First-principles data

| Compound | Symmetry | System | Functional | Remark | Result |
|---|---|---|---|---|---|
| Sc4Sn3Ge | Pmm2 | - | DFT (r2SCAN) | - | DOS near EF (about ±0.2 eV) 0.538 states/eV per atom |
| SnPt2S3Se3 | P3m1 | - | HSE06+D3(BJ) | doubtful: it includes the strain energy of another functional's geometry | formation enthalpy -0.4 eV per atom |
| SrCaF4 | P4/mmm | -2% biaxial strain in the (001) plane | DFT (PBEsol) | - | computed electronic band gap 7.0 eV |
| Zn2Pb2GeO8 | C2/m | on the lattice of Zn2Sn2GeO8 | mBJ | doubtful | harmonic average of the effective mass of holes over crystal directions 2.048 m_e |